First-principles data

| crystal | symmetry | functional | result |
|---|---|---|---|
| C18H14OS2 | P-1, triclinic | r²SCAN+rVV10 | principal EFG component V_zz at the O site 14.5 ×10²¹ V/m²; asymmetry parameter η of the O EFG tensor 0.42; O quadrupolar coupling magnitude 8.99 MHz; position of the highest-frequency peak in the oxygen NQR spectrum 2.61 MHz |
| Sn2Al3FeZr3 | P-62m, hexagonal | DFT-r2SCAN | principal EFG component V_zz at the Al site -2.64 ×10²¹ V/m²; asymmetry parameter η of the Al EFG tensor 0.43; Al quadrupolar coupling magnitude 9.36 MHz; position of the highest-frequency peak in the aluminum NQR spectrum 2.72 MHz; principal EFG component V_zz at the Sn site -7.68 ×10²¹ V/m²; asymmetry parameter η of the Sn EFG tensor 0.00 |
| Ca3GeN3 | R-3, rhombohedral | DFT-r2SCAN | principal EFG component V_zz at the Ca site 3.65 ×10²¹ V/m²; asymmetry parameter η of the Ca EFG tensor 0.74; Ca quadrupolar coupling magnitude 3.60 MHz; position of the highest-frequency peak in the calcium NQR spectrum 0.727 MHz; principal EFG component V_zz at the Ge site -2.13 ×10²¹ V/m²; asymmetry parameter η of the Ge EFG tensor 0.00 |
| RuSc6Sb2 | P-62m, hexagonal | DFT-r2SCAN | principal EFG component V_zz at the Ru site 7.83 ×10²¹ V/m²; asymmetry parameter η of the Ru EFG tensor 0.07; Ru quadrupolar coupling magnitude 87.1 MHz; position of the highest-frequency peak in the ruthenium NQR spectrum 26.1 MHz; principal EFG component V_zz at the Sb site -0.81 ×10²¹ V/m²; asymmetry parameter η of the Sb EFG tensor 0.25 |